PBE gives tetragonal ThGeO4 (thorium orthogermanate) [I41/a] a magnetic moment per atom of 0.00 Bohr magnetons per atom. r2SCAN gives monoclinic intermetallic Y3Pt3Ga8 [C2/m] a formation enthalpy of -0.86 eV per atom. r²SCAN, under hydrostatic pressure predicts that half-Heusler LuAuSn has a B (hydrostatic compression) of 95 GPa. PBE gives KF2 [P4/mmm] a magnetic moment per atom of 0.00 Bohr magnetons per atom.